First-principles data

Task: estimate the DLPNO-CCSD(T)/CBS//B3LYP-D4 plus ωB97M-V/SMD solvation result for the aqueous cleavage of the Si-B bond of Si(OH)3-BH3⁻ (a cluster model of boron-doped silicon) by HF (3 additional explicit water molecules, 1 M etchant, direct pathway without adduct formation) (remark: this method missed its lab check).
Answer: overall free-energy barrier ΔG‡ (25 °C, largest climb from the reactants or any earlier minimum) 79.6 kJ mol⁻¹ and log10 of the Eyring rate constant per bond (s⁻¹) at 25 °C and 1 M etchant -1.2